## monoclinic Rb2BaHgF6 [P2_1]
r2SCAN results
theoretical minimum direct band gap: 3.89 eV